rhombohedral PbSc<sub>2</sub>RuO<sub>6</sub> in R3, +1% (0001) biaxial strain; SevenNet-l3i5 (machine-learned potential); volume: 13.1 Å³/atom
trigonal TiV<sub>2</sub>Rh<sub>9</sub> in P-3m1; r²SCAN; density of states within about 0.4 eV of the Fermi level: 0.661 states/eV per atom